[r2SCAN+SOC] LaRhSb2 (space group C2/m), neutral La vacancy, 32-atom cell: DOS within ~0.4 eV of EF = 0.645 states/eV per atom